With HSE06, we obtain for In_Cd in ThCd2 (P6/mmm) (doped with 16.7% indium) a near-Fermi-level density of states (DOS, window half-width ≈ 0.4 eV) of 0.619 states/eV per atom. Calculations on V_Y[0] in YRhBi2 (P4/nmm) (32-atom supercell) with r2SCAN yield a near-Fermi-level density of states (DOS, window half-width ≈ 0.4 eV) of 0.627 states/eV per atom. Calculations on SrPd2ZnGa (I-4m2) with r2SCAN yield a near-Fermi-level density of states (DOS, window half-width ≈ 0.4 eV) of 0.415 states/eV per atom. With LDA, we obtain for Ca4MgGa3 (P4/mmm) a near-Fermi-level density of states (DOS, window half-width ≈ 0.4 eV) of 0.501 states/eV per atom. Calculations on a neutral O vacancy (4-fold site) in BaTi4O6 (P4/mmm) (33-atom cell) with r2SCAN yield a near-Fermi-level density of states (DOS, window half-width ≈ 0.4 eV) of 0.516 states/eV per atom. Calculations on Ti4Ag4Cu4Al3Ga (P-43m) with r2SCAN yield a near-Fermi-level density of states (DOS, window half-width ≈ 0.4 eV) of 0.506 states/eV per atom and an energy of mixing ΔE_mix (reference states: TiAgCuAl and TiAgCuGa, both in space group F-43m) of -0.131 meV atom⁻¹. With r2SCAN+rVV10, we obtain for Co_Fe (8-fold site) in Fe3Ni (P2/m) (doped with 4.17% cobalt) a near-Fermi-level density of states (DOS, window half-width ≈ 0.4 eV) of 0.660 states/eV per atom, a spin polarization ratio near the Fermi energy of -58.70 %, a M_tot per cell of 72.19 Bohr magnetons and a maximum local spin moment of 2.915 Bohr magnetons. Calculations on Hf substituting for Ga in FeCo2Ga (Fm-3m) (12.5% Hf) with r2SCAN yield a near-Fermi-level density of states (DOS, window half-width ≈ 0.4 eV) of 0.427 states/eV per atom, a spin polarization ratio near the Fermi energy of -13.01 %, a M_tot per cell of 41.56 Bohr magnetons and a maximum local spin moment of 3.022 Bohr magnetons. Calculations on N substituting for O in cubic perovskite BaNbO3 (Pm-3m) (1 in 24) with PBEsol yield a near-Fermi-level density of states (DOS, window half-width ≈ 0.4 eV) of 0.253 states/eV per atom. With r2SCAN+D3(BJ), we obtain for Ge substituting for As (site 1 of 2) in Y8SiAs4S3 (R-3m) (1 in 8) a near-Fermi-level density of states (DOS, window half-width ≈ 0.4 eV) of 0.206 states/eV per atom. Calculations on Ti4Nb3 (P21/m) with r2SCAN+D3(BJ)-ATM yield a near-Fermi-level density of states (DOS, window half-width ≈ 0.4 eV) of 1.440 states/eV per atom. Calculations on Mg3PtAl3Ge2 (P-62m) with LDA (remark: doubtful) yield a near-Fermi-level density of states (DOS, window half-width ≈ 0.4 eV) of 0.239 states/eV per atom.